Compound; System; Functional; Remark; Result
amorphous MoO3 with 4.1 OH per nm² (a model of molybdenum's native oxide); reaction O-H* + Hf(MeCp)2Me(OMe) → O-Hf(MeCp)2Me* + MeOH (Hf(MeCp)2Me(OMe) = methoxo(methyl)bis(methylcyclopentadienyl)hafnium), 1.46 nm² cell; optB88-vdW//r²SCAN+rVV10; "r2SCAN+rVV10 missed its lab check on barriers; from a constrained structure, not a true saddle; one patch of a glass that a learned potential made"; transition-state energy (relative to the separated reactants) -1.15 eV
fluorine incorporated in place of oxygen in an amorphous InGaZnO4 network quenched at 270 kelvin per picosecond; charge -1, as a fluoride ion, with two electrons trapped near it, with F bonded to Zn at 1.99 Å, Zn at 2.13 Å, Zn at 2.22 Å, In at 2.64 Å; r2SCAN; a learned potential made the glass; "highest harmonic wavenumber of the defect's atoms, with the host held 359 cm-1; Bader charge of that F -0.80 e"